Computed values

With r2SCAN+rVV10, we obtain for the reaction O-Hf(NEtMe)3* + glycol → O-Hf(NEtMe)2(OCH2CH2OH)* + HNEtMe (co-reactant's ligand exchange; following O-H* + Hf(NEtMe)4 → O-Hf(NEtMe)3* + HNEtMe; the grafted Hf is bonded to one O and one OH of the surface) on α-cristobalite SiO2(101) with single silanols (one OH per surface Si) at 4.9 per nm² (cell cross-section 1.63 nm² parallel to the surface) a H-N distance at the transition state (a bond that the reaction forms) of 1.55 Å, a Hf-O distance at the transition state (a bond that the reaction forms) of 2.30 Å, a O-H distance at the transition state (a bond that the reaction breaks) of 1.06 Å, a Hf-N distance at the transition state (a bond that the reaction breaks) of 2.29 Å and a lower bound on the transition state's imaginary frequency of 159 cm-1.

With r2SCAN+rVV10, we obtain for the reaction N-H* + SiMe3(NMe2) → N-SiMe3* + HNMe2 (first ligand exchange) on β-Si3N4(10-10) with 4.5 NH2 and 4.5 NH per nm² (1.32 nm² cell) a H-N distance at the transition state (a bond that the reaction forms) of 1.03 Å, a Si-N distance at the transition state (a bond that the reaction forms) of 2.53 Å, a N-H distance at the transition state (a bond that the reaction breaks) of 2.12 Å, a Si-N distance at the transition state (a bond that the reaction breaks) of 1.91 Å and a lower bound on the transition state's imaginary frequency of 72 cm-1.

With r2SCAN+rVV10, we obtain for the reaction pyridine → C5H4N* + H* (by C-H scission, with the H going to the surface's N) on bare TiN(100) (1.16 nm² cell) (remark: its electronic state is in doubt) a H-N distance at the transition state (a bond that the reaction forms) of 1.26 Å, a C-H distance at the transition state (a bond that the reaction breaks) of 1.43 Å and a lower bound on the transition state's imaginary frequency of 1221 cm-1.

Calculations on the reaction O-H* + HfCp(NMe2)3 → O-Hf(C5H5)(NMe2)2* + HNMe2 (HfCp(NMe2)3 = (cyclopentadienyl)tris(dimethylamido)hafnium) on amorphous HfO2 with 6.7 OH/nm² (cell footprint 1.19 nm²) with r2SCAN+rVV10 (remark: one patch of a glass that a learned potential made) yield a H-N distance at the transition state (a bond that the reaction forms) of 1.45 Å, a Hf-O distance at the transition state (a bond that the reaction forms) of 2.11 Å, a O-H distance at the transition state (a bond that the reaction breaks) of 1.12 Å, a Hf-N distance at the transition state (a bond that the reaction breaks) of 2.19 Å, a lower bound on the transition state's imaginary frequency of 219 cm-1 and a zero-point correction to the transition-state energy (relative to the separated reactants) of 0.09 eV.